DFT results

- an O vacancy in amorphous In-Ga-Zn oxide (In:Ga:Zn = 1:1:2), 162-atom sample no. 1: r²SCAN (remark: a learned potential made the glass; not checked against measurements; corrected for the glass's own relaxation) minimax barrier for long-range diffusion starting at the lowest-energy site, charge state +2 1.31 eV